First-principles data

- Cd₄SrBaN₄ (space group C2/m, no. 12): r²SCAN average nearest-neighbor distance around Sr (CN = 6) 2.791 Å, average nearest-neighbor distance around Ba (CN = 6) 2.822 Å
- CaSr₂Ra₃Se₃Te₃ (space group Cm, no. 8): r²SCAN average nearest-neighbor distance around Sr (CN = 6) 3.280 Å, average nearest-neighbor distance around Ca (CN = 6) 3.206 Å
- LaSr₃O₄ (space group C2/m, no. 12): r²SCAN average nearest-neighbor distance around Sr (CN = 6) 2.589 Å
- Zr₃Mg₂SrN₆ (space group C2/m, no. 12): r²SCAN average nearest-neighbor distance around Sr (CN = 6) 2.492 Å, average nearest-neighbor distance around Mg (CN = 6) 2.397 Å